Simulation summary

Hf1 La1 N3 Nb1 (space group #11) / r²SCAN / compression modulus: 221 GPa
Au6 In1 Sn1 (space group #139) / r²SCAN / compression modulus: 112 GPa
C<sub>10</sub>H<sub>8</sub>Br<sub>2</sub>CdCl<sub>2</sub>N<sub>2</sub> (space group #14) / r2SCAN+rVV10 / compression modulus: 16 GPa
Mn1 Nb1 Ti1 (space group #107) / r²SCAN / compression modulus: 179 GPa
Ir1 Rh1 (space group #166) / r²SCAN / compression modulus: 333 GPa
Fe2 Mn3 O24 P6 Sn1 (space group #1) / r2SCAN+U / compression modulus: 137 GPa
Cr2RhIr (space group Cmmm) / r²SCAN / compression modulus: 207 GPa
Mn2 Pt4 Zn3 (space group #12) / r²SCAN / compression modulus: 172 GPa
Pt1 Sc6 Se5 (space group #12) / r²SCAN / compression modulus: 71 GPa
C<sub>18</sub>H<sub>8</sub>N<sub>4</sub>Se<sub>2</sub>Te<sub>2</sub> (space group #2) / r2SCAN+rVV10 / compression modulus: 16 GPa
Fe2ZrSi (space group Fm-3m) / r²SCAN / compression modulus: 219 GPa
Cs4Au3 (space group I-43d) / r²SCAN / compression modulus: 11 GPa
Pd1 Rh1 Sr4 (space group #15) / r²SCAN / compression modulus: 28 GPa
Y2AgZn2 (space group C2/m) / r²SCAN / compression modulus: 71 GPa
Y2Mn2C3 (space group C2/m) / r²SCAN / compression modulus: 135 GPa
Au1 Pd1 V3 (space group #107) / r²SCAN / compression modulus: 155 GPa
Sb2 Si1 Ti4 V1 (space group #140) / r²SCAN / compression modulus: 128 GPa
C2 Cr4 P1 Zn1 (space group #187) / r²SCAN / compression modulus: 122 GPa
H1 I1 Sr1 (space group #129) / r2SCAN+rVV10 / compression modulus: 22 GPa
chalcopyrite MgSiAs<sub>2</sub> (space group #122) / r²SCAN / compression modulus: 66 GPa
Zr4SiC3 (space group P63/mmc) / r²SCAN / compression modulus: 186 GPa
Nb2CoAs (space group P21/m) / r²SCAN / compression modulus: 191 GPa
La3 Rh2 Zn4 (space group #12) / r²SCAN / compression modulus: 68 GPa
Ba2 In1 Pd2 (space group #15) / r²SCAN / compression modulus: 46 GPa
TbPdTl (space group P-62m) / r²SCAN / compression modulus: 93 GPa
Cu1 Ni2 Sc3 (space group #164) / r²SCAN / compression modulus: 110 GPa
Sc2ZrZn5 (space group I4/mmm) / r²SCAN / compression modulus: 93 GPa
Al1 Fe1 Pt6 (space group #123) / r²SCAN / compression modulus: 249 GPa
F1 H1 O3 S1 (space group #19) / r2SCAN+rVV10 / compression modulus: 14 GPa
Ag1 Mo1 Nb1 O6 (space group #163) / r²SCAN / compression modulus: 85 GPa
alluaudite-type NaMn<sub>3</sub>(HPO<sub>4</sub>)<sub>2</sub>(PO<sub>4</sub>) / r2SCAN+U / compression modulus: 98 GPa
F6 K2 Rb3 Tl1 (space group #12) / r²SCAN / compression modulus: 33 GPa